[DD-PBE0 on HSE06 geometries] aluminum nitride, Pt dopant on an Al site, charge state -2, total spin 1/2, approximate point group C1: total aluminum spin population = 0.05 electrons, total nitrogen spin population = 0.32 electrons, total platinum spin population = 0.62 electrons
[r2SCAN on HSE06 geometries] theta-Al2O3 (C2/m), N on O's site next to a vacancy of Al, charge +3, spin 1/2, on the Al site with 4 O at a mean 1.77 Å and the O site with 3 Al at a mean 1.83 Å, about Cs symmetry: total aluminum spin population = 0.02 electrons, total nitrogen spin population = 0.48 electrons, total oxygen spin population = 0.50 electrons